DFT results

Compound	Space group	Case	Functional	Remark	Result
tetravanadium heptoxide	P$\bar{1}$	-	r2SCAN+U (on a learned potential's structures, which DFT didn't relax again where its forces were small, with any size correction from that potential's own relaxations)	-	interstitial H migration barrier along the lowest-energy path 1.094 eV
Sb4Te2S	R-3m	-	r2SCAN+D4	-	modulus of elasticity in shear 18 GPa; Young's modulus 45 GPa
NiGeTeO6	P42nm	-	DFT (r2SCAN)	-	crystallographic density D$_x$ 6.40 g cm⁻³; energy above the lowest-energy combination of other phases -6 meV/atom; cohesion energy 4.45 eV/atom
Hf$_5$Si$_3$N	P6$_3$/mcm	-	DFT (PBEsol)	-	modulus of elasticity in shear 121 GPa; Young's modulus 295 GPa
Cu4Zn	I4/m	-	DFT (r2SCAN)	-	incompressibility 152 GPa
Ag$_2$BeSnS$_4$	I$\bar{4}$2m	-	hybrid DFT (HSE06)	-	E$_{form}$ -0.5 eV/atom
Co$_9$Ge$_4$B$_2$(110)	I$\bar{4}$2m	-	DFT (r2SCAN)	-	r²SCAN adsorption energy of O -0.24 eV; r²SCAN adsorption energy of N -0.34 eV; r²SCAN adsorption energy difference ΔE_N* − ΔE_O* -0.101 eV
Sc$_{17}$CrIr$_6$O$_{36}$	P1	-	DFT (r2SCAN)	the magnetic order is undecided	magnetic moment per atom 0.1 μB per atom
CaAu3Sn2	Pnma	-	DFT (r2SCAN)	-	crystallographic density D$_x$ 9.97 g cm⁻³; energy above the lowest-energy combination of other phases 57 meV/atom; cohesion energy 3.56 eV/atom; electronic density of states at the Fermi level N(E$_F$) 0.39 per eV per atom
InGaSiTeSe	P3m1	$\mathrm{V_{Se}}^{0}$ defect	DFT (r2SCAN)	-	total magnetic moment difference (cell with one vacancy minus perfect cell) 0.00 μB
CuSbS$_3$	Pnma	-	r2SCAN+rVV10	-	volume per atom 22 A^3/atom
Mn$_2$V$_3$O$_8$	Pca2$_1$	-	r2SCAN+U	-	volume per atom 11 A^3/atom
Dy$_6$MoO$_{12}$	R$\bar{3}$	-	hybrid DFT (HSE06)	-	crystallographic density D$_x$ 8.24 g cm⁻³; energy above the lowest-energy combination of other phases 6 meV/atom
La$_2$Rh$_2$In	P4/mbm	-	r2SCAN+rVV10	-	E$_{surf}$ for the lowest-energy termination of the most easily formed face 0.74 J m-2; work function of the most stable termination of the lowest-energy surface 2.90 eV
tin(IV) sulfide	Fd$\bar{3}$m	$\mathrm{As_{S}}$ defect	r2SCAN, against HSE06's band edges	-	peak emission energy E$_{em}$ of the defect 0.42 eV; classical capture barrier height in the configuration coordinate diagram 0.11 eV
silicon disulfide	P2$_1$/c	-	hybrid DFT (HSE06)	-	theoretical electronic band gap 4.1 eV